{"formula": "RhTe2S6", "sg": "C2/m", "xc": "r2SCAN+rVV10", "CIELAB lightness L*": 68, "redness (a*)": -1, "b* (CIELAB color)": -3, "metric chroma C*ab": 3}
{"formula": "C4H4N2", "sg": "P21/c", "xc": "r2SCAN+rVV10", "average Bader charge of C [e]": 0.54, "average Bader charge of H [e]": 0.10, "average Bader charge of N [e]": -1.28}
{"formula": "FeNi6Al", "sg": "P4/mmm", "xc": "DFT (r2SCAN)", "11 component of the elastic stiffness tensor in Voigt notation [GPa]": 289, "12 component of the elastic stiffness tensor in Voigt notation [GPa]": 163, "13 component of the elastic stiffness tensor in Voigt notation [GPa]": 166, "33 component of the elastic stiffness tensor in Voigt notation [GPa]": 289, "44 component of the elastic stiffness tensor in Voigt notation [GPa]": 153, "66 component of the elastic stiffness tensor in Voigt notation [GPa]": 149}
{"formula": "K2Al2Sb2O7", "sg": "P-3m1", "xc": "r2SCAN shifted to the HSE06 gap", "refractive index extrapolated to infinite wavelength": 1.76, "ε_inf": 3.10, "real refractive index (589 nm)": 1.80, "long-wavelength birefringence": 0.060, "optical birefringence at 589 nm": 0.074, "Abbe number": 25}
{"formula": "C8H12N2O3", "sg": "P21", "xc": "r2SCAN+rVV10", "DOS effective mass md* of the conduction band [m0]": 1.6, "effective density of states in the conduction band at 300 K [cm⁻³]": 4.9e+19, "energy of the next conduction band above the lowest one [eV]": 0.12, "hole mass [m0]": 4.1, "hole DOS mass mdh [m0]": 5.7, "NV (300 K) [cm⁻³]": 3.4e+20}
{"formula": "SrFePdP", "sg": "P4/nmm", "xc": "DFT (r2SCAN)", "density of states at the Fermi energy [per eV per atom]": 0.33}
{"formula": "Li6CuB4O10", "sg": "P1", "xc": "DFT (r2SCAN)", "formation energy from the elements [eV per atom]": -2.30}
{"formula": "CeBrCl2", "sg": "P21/m", "xc": "r2SCAN+U shifted to the HSE06 gap", "refractive index extrapolated to infinite wavelength": 1.84, "ε_inf": 3.37, "real refractive index (589 nm)": 1.86, "long-wavelength birefringence": 0.056, "optical birefringence at 589 nm": 0.060, "Abbe number": 47}
{"formula": "Y4BiSb2Se", "sg": "P2/m", "xc": "r2SCAN+rVV10", "remark": "metallic, and in good metals electrons carry most of the heat", "Pugh's ductility index (B/G)": 1.60, "longitudinal elastic wave velocity (vl) [km/s]": 4.39, "transverse elastic wave velocity vt [km/s]": 2.56, "Debye sound velocity vD [km/s]": 2.84, "θD [K]": 277, "amorphous limit of the lattice thermal conductivity [W/(m K)]": 0.57}
{"formula": "ScInS3", "sg": "P21/m", "xc": "r2SCAN with spin–orbit coupling", "valence-band spin-splitting energy [meV]": 0.00, "valence-band spin-splitting coefficient α [eV Å]": 0.00, "conduction-electron spin splitting [meV]": 0.00, "spin-splitting coefficient αCB [eV Å]": 0.00}
{"formula": "Mg8NiAu2", "sg": "C2/m", "xc": "DFT (r2SCAN)", "plasma frequency ωp [eV]": 5.90, "rms electron group velocity at EF [×10⁵ m/s]": 8.47, "resistivity–mean free path product (ρλ) [×10⁻¹⁶ Ω m²]": 12.6, "min. plasma freq. [eV]": 5.11, "ωp,max [eV]": 6.27, "resistivity scaling figure of merit ρλ for the best axis [×10⁻¹⁶ Ω m²]": 11.3}
{"formula": "Sr2IrZn3Ga4", "sg": "P-4m2", "xc": "DFT (r2SCAN)", "R at λ = 450 nm [%]": 49, "R at λ = 550 nm [%]": 57, "R at λ = 633 nm [%]": 70, "R at λ = 650 nm [%]": 71}